According to rVV10, ZrSnS2Te2 in #156 (remark: without LO-TO splitting) has a top optical phonon of 282 cm⁻¹.
At the r²SCAN level, ZnPt2In in #25 shows an energy of formation of -0.50 eV per atom.
According to HSEsol, PtNi5 in #187 (+0.75% isotropic strain within the (0001) plane) has a net moment of 0.95 μB per atom.
According to PBEsol, SrCu2Zn in #166 has an energy of formation of -0.13 eV per atom.